{"formula": "a-SiO2 with 4.1 F atoms/nm²", "case": "etch step (*O)SiF3 + HF(g) + H2O(g) → *OH + H2O(g) + SiF4(g) (HF breaking the last Si-O back bond, with H2O as the proton's relay; once the site has reacted with 2 HF), reaction site: Si, initial bonds to F: 1.56, 1.57 and 1.57 Å, to O: 1.60 Å, bond broken: 1.60 Å, cell area: 1.45 nm²", "xc": "HSE06-D3(BJ)//r2SCAN+rVV10", "remark": "one edge is a state of the slab's back; one patch of a glass that a learned potential made; one site of one small amorphous model; the saddle covers only part of the step; the saddle may be that of another motion; the surface is metastable, as it has a lower form", "calculated thin-slab band gap including surface states at the transition state [eV]": 7.65}
{"formula": "clean a-Al2O3 surface", "case": "etch step *AlBr2 + HBr(g) → *AlBr2-Br + H (on 1 Br) (HBr splitting its H-Br bond; once the site has reacted with 2 HBr), Al site with starting neighbours O 1.70 Å, O 1.78 Å, O 1.83 Å, Br 2.29 Å, cell area 1.11 nm²", "xc": "r2SCAN+rVV10", "remark": "one patch of a glass that a learned potential made; the product is barely a minimum; the reference surface relaxed to a lower form; the site starts with other ligands than the equation's", "calculated thin-slab band gap including surface states with the products adsorbed [eV]": 3.49}
{"formula": "bare (0001) face of hexagonal-phase La2O3", "case": "etch step *OH + *OH → *O + H2O(g) (H2O forming from OH and a neighbouring OH; once the site has reacted with 2 HF), simulation cell of 1.20 nm²", "xc": "HSE06-D3(BJ)//r2SCAN+rVV10", "remark": "other bonds change too", "calculated thin-slab band gap including surface states after the reaction step and removal of any gaseous product [eV]": 5.22, "position of the slab's highest occupied electronic level after the step and loss of any gaseous product (vacuum level set to zero) [eV]": -6.38, "bottom of the slab's unoccupied states relative to vacuum at the end of the step, with any evolved gas removed [eV]": -1.16}
{"formula": "amorphous HfO2 with 6.7 OH per nm²", "case": "reaction O-AlCl2* + H2O → O-AlCl(OH)* + HCl (co-reactant's ligand exchange; following O-H* + AlCl3 → O-AlCl2* + HCl; the grafted Al is bonded to one O and one OH of the surface), 1.19 nm² cell", "xc": "HSE06-D3(BJ)//r2SCAN+rVV10", "remark": "one patch of a glass that a learned potential made", "calculated electronic gap of the thin slab model with its surface states prior to the reaction step [eV]": 5.34, "pre-reaction HOMO level of the slab relative to E_vac [eV]": -7.33, "E_LUMO − E_vac of the slab before reaction [eV]": -1.99, "calculated thin-slab band gap including surface states after the reaction and removal of any gaseous product [eV]": 5.33, "ε_HOMO of the product slab relative to the vacuum level after removal of any volatile product [eV]": -6.88, "position of the reacted slab's lowest empty electronic state relative to E_vac after release of any product gas [eV]": -1.55}
{"formula": "otherwise hydrogen-covered Al0.5Ga0.5N(0001) surface", "case": "reaction NH2* + H* → NH3(g) (recombinative desorption) at two neighbouring top atoms (Ga-NH2 and Ga-H), θ(H) = 3/4 of atop sites, 1.02 nm² surface cell", "xc": "r2SCAN+rVV10", "remark": "its k-points omit Γ, so the gap may be too wide; one random arrangement of the alloy; the surface rearranged as it relaxed", "calculated band gap of the thin slab at the transition state (surface states included) [eV]": 1.69, "calculated thin-slab band gap including surface states after the reaction and removal of any gaseous product [eV]": 1.51}
{"formula": "clean (0001) face of AlN in the (2×2) aluminum-adatom phase", "case": "reaction PH3(g) → PH2* + H* (dissociative adsorption; PH2 goes to the Al rest atom and H to the Al adatom) at an adatom and the nearest rest atom (bare Al and bare Al), in-plane supercell area of 1.00 nm²", "xc": "HSE06-D3(BJ)//r2SCAN+rVV10", "remark": "its k-points omit Γ, so the gap may be too wide", "calculated electronic gap of the thin slab model with its surface states prior to the reaction step [eV]": 1.88, "pre-reaction HOMO level of the slab relative to E_vac [eV]": -4.66, "E_LUMO − E_vac of the slab before reaction [eV]": -2.78, "calculated band gap of the thin slab at the transition state (surface states included) [eV]": 1.67}
{"formula": "Si0.5Ge0.5(100)(2×1) with two H per dimer (one on each atom)", "case": "etch step F2(g) → F (on a further Si) + F (on the site's own Ge), with the surface's Si-Ge and Ge-Si parted, and Si-Ge formed (the first reaction of F2 near the Ge-Ge back bond of (*Ge)(*Si)(*SiH)GeH), at a site with one Ge that starts bonded to H at 1.54, Si at 2.40, Si at 2.46 and Ge at 2.44 Å, 1.22 nm² cell", "xc": "r2SCAN+rVV10", "remark": "its k-points omit Γ, so the gap may be too wide; one random arrangement of the alloy", "calculated thin-slab bandgap (before the etch step, surface states included) [eV]": 1.68, "calculated thin-slab band gap including surface states with the products adsorbed [eV]": 1.46}
{"formula": "bare GaAs(110)", "case": "etch step CH3Cl(g) → CH3 (on 1 As) + Cl (on 1 Ga) (CH3Cl breaking its C-Cl bond), 1.35 nm² cell", "xc": "HSE06-D3(BJ)//r2SCAN+rVV10", "remark": "its k-points omit Γ, so the gap may be too wide", "calculated thin-slab bandgap (before the etch step, surface states included) [eV]": 2.03, "E_HOMO (slab, before reaction, vs. vacuum) [eV]": -5.70, "vacuum-aligned LUMO level of the starting slab [eV]": -3.67, "calculated thin-slab band gap including surface states at the transition state [eV]": 2.03, "calculated thin-slab band gap including surface states with the products adsorbed [eV]": 2.01}
{"formula": "a-Si3N4 surface model with 4.3 NH2 sites and 4.3 NH sites per nm²", "case": "etch step (*N)SiF3 + HF(g) + HF(g) → *NH + HF(g) + SiF4(g) (HF breaking the last Si-N back bond, with a second HF as the proton's relay; once the site has reacted with 2 HF), reaction site: Si, initial bonds to F: 1.57, 1.58 and 1.59 Å, to N: 1.68 Å, bond broken: 1.68 Å, cell area: 1.16 nm²", "xc": "HSE06-D3(BJ)//r2SCAN+rVV10", "remark": "one patch of a glass that a learned potential made; one site of one small amorphous model; the reference surface relaxed to a lower form; the saddle covers only a later part of the step; the surface is metastable, as it has a lower form", "calculated thin-slab band gap including surface states at the transition state [eV]": 4.96}
{"formula": "bare bixbyite In2O3(111)", "case": "etch step *In + *OH + HF(g) → *In-F + H2O(g) (HF turning OH into H2O; once the site has reacted with 1 HF), 1.78 nm² cell", "xc": "HSE06-D3(BJ)//r2SCAN+rVV10", "calculated thin-slab bandgap (before the etch step, surface states included) [eV]": 2.36, "E_HOMO (slab, before reaction, vs. vacuum) [eV]": -7.10, "vacuum-aligned LUMO level of the starting slab [eV]": -4.73, "calculated thin-slab band gap including surface states after the reaction step and removal of any gaseous product [eV]": 2.36, "position of the slab's highest occupied electronic level after the step and loss of any gaseous product (vacuum level set to zero) [eV]": -7.36, "bottom of the slab's unoccupied states relative to vacuum at the end of the step, with any evolved gas removed [eV]": -5.00}
{"formula": "GaN(10-10) surface with one terminal Ga-F bond per top-layer Ga and one terminal N-H bond per top-layer N", "case": "etch step *GaF + *NH + HCl(g) → *GaF-Cl + *NH-H (HCl splitting its H-Cl bond over GaF and NH), simulation cell of 0.99 nm²", "xc": "HSE06-D3(BJ)//r2SCAN+rVV10", "calculated thin-slab bandgap (before the etch step, surface states included) [eV]": 3.85, "E_HOMO (slab, before reaction, vs. vacuum) [eV]": -8.71, "vacuum-aligned LUMO level of the starting slab [eV]": -4.86, "calculated thin-slab band gap including surface states at the transition state [eV]": 3.86, "calculated thin-slab band gap including surface states with the products adsorbed [eV]": 3.86}
{"formula": "hydrogen-passivated Si(100)-2×1 surface with one hydrogen atom on each dimer atom", "case": "etch step F2(g) → F (on the site's neighbour Si) + F (on the site's own Si), with the surface's Si-Si parted (the first reaction of F2 near the Si-Si dimer bond of (*Si)2(*SiH)SiH; doped with As; As in place of a subsurface Si, two bonds from the site), simulation cell of 1.18 nm²", "xc": "HSE06-D3(BJ)//r2SCAN+rVV10", "remark": "a state is metallic, and so sensitive to the k-mesh; for very heavy doping, and the dopant's effect is uncertain by about 0.1 eV; its electronic state is in doubt; its k-points omit Γ, so the gap may be too wide", "calculated thin-slab band gap including surface states with the products adsorbed [eV]": 0.12}
{"formula": "Ge(111), with one H on each top Ge atom", "case": "etch step (*Ge)SiH2F → *GeF + SiH2(g) (SiH2 leaving), 1.25 nm² cell", "xc": "HSE06-D3(BJ)//r2SCAN+rVV10", "remark": "its k-points omit Γ, so the gap may be too wide; other bonds change too; the saddle covers only part of the step", "calculated thin-slab band gap including surface states at the transition state [eV]": 1.64}
{"formula": "hydroxylated monoclinic ZrO2(-111) surface bearing 4.5 bridging OH per nm²", "case": "reaction O-H* + Zr(NEt2)4 → O-Zr(NEt2)3* + HNEt2 (first ligand exchange), in-plane supercell area of 1.33 nm²", "xc": "HSE06-D3(BJ)//r2SCAN+rVV10", "calculated electronic gap of the thin slab model with its surface states prior to the reaction step [eV]": 5.54, "pre-reaction HOMO level of the slab relative to E_vac [eV]": -7.23, "E_LUMO − E_vac of the slab before reaction [eV]": -1.69, "calculated band gap of the thin slab at the transition state (surface states included) [eV]": 3.69, "calculated thin-slab band gap including surface states after the reaction and removal of any gaseous product [eV]": 3.94, "ε_HOMO of the product slab relative to the vacuum level after removal of any volatile product [eV]": -5.33}
{"formula": "Cu2O(111) (clean surface)", "case": "etch step Br2(g) → 2 Br (each on 1 Cu), with the surface's Cu-Cu formed, and Cu-Cu and Cu-Cu parted (Br2 breaking its Br-Br bond), simulation cell of 1.24 nm²", "xc": "HSE06-D3(BJ)//r2SCAN+rVV10", "remark": "the surface is metastable, as it has a lower form", "calculated thin-slab bandgap (before the etch step, surface states included) [eV]": 2.05, "E_HOMO (slab, before reaction, vs. vacuum) [eV]": -5.84, "vacuum-aligned LUMO level of the starting slab [eV]": -3.79}
{"formula": "clean a-InGaZnO4 surface", "case": "etch step *InCl + HCl(g) → *InCl-Cl + H (on 1 O) (HCl splitting its H-Cl bond; once the site has reacted with 1 HCl), initial-state bond distances from one In at the site to O: 1.96, 2.01, 2.13 and 2.22 Å, surface cell of 1.16 nm²", "xc": "HSE06-D3(BJ)//r2SCAN+rVV10", "remark": "one patch of a glass that a learned potential made; the reference surface relaxed to a lower form; the site starts with other ligands than the equation's", "calculated thin-slab bandgap (before the etch step, surface states included) [eV]": 2.87, "E_HOMO (slab, before reaction, vs. vacuum) [eV]": -7.83, "vacuum-aligned LUMO level of the starting slab [eV]": -4.96, "calculated thin-slab band gap including surface states with the products adsorbed [eV]": 2.76}
{"formula": "clean AlN(11-20)", "case": "neutral Sc atom on Al's site, 1.07 nm² cell", "xc": "r2SCAN+rVV10", "remark": "its k-points omit Γ, so the gap may be too wide", "calculated gap of the thin slab with its surface states (with Sc in the third atomic layer) [eV]": 4.02, "calculated gap of the thin slab with its surface states (with Sc in the fourth atomic layer) [eV]": 4.01}
{"formula": "bare AlN (11-20) surface", "case": "neutral S atom on N's site, in-plane supercell area of 1.07 nm²", "xc": "HSE06-D3(BJ)//r2SCAN+rVV10", "remark": "its k-points omit Γ, so the gap may be too wide; the reference has a trapped carrier, so it depends on that one's depth", "calculated slab band gap with S in the top atomic layer [eV]": 1.50, "highest occupied state of the slab with S in the topmost atomic layer, with respect to vacuum [eV]": -3.74, "lowest unoccupied level of the slab with sulfur in the top atomic layer, relative to vacuum [eV]": -2.24, "calculated gap of the thin slab with its surface states with S in the second atomic layer [eV]": 2.05, "HOMO energy of the slab with S in the second atomic layer vs. vacuum [eV]": -4.28, "LUMO level of the slab with S one layer below the top atomic layer (vacuum level = 0) [eV]": -2.23}